PBEsol predicts that an atomically thin sheet of MnSeTe has a density of states within about 0.2 eV of the Fermi energy of 0.547 states/eV per atom, an electron spin polarization in an energy window around E_F of 8.07 % and a highest spin moment of any atom of 2.997 μ_B.
LDA predicts that an atomically thin sheet of FeCl2 (two layers, parallel, Cl over Cl) has a density of states within about 0.2 eV of the Fermi energy of 0.891 states/eV per atom, an electron spin polarization in an energy window around E_F of -100 % and a highest spin moment of any atom of 3.539 μ_B.
rVV10 gives an atomically thin sheet of CoSe (two layers, turned 180°, Se over Co) a density of states within about 0.2 eV of the Fermi energy of 1.010 states/eV per atom and a bilayer binding energy of 0.429 J/m2.
HSE06+D3(BJ) predicts that an atomically thin sheet of Ni2AsSe2 has a density of states within about 0.2 eV of the Fermi energy of 0.273 states/eV per atom.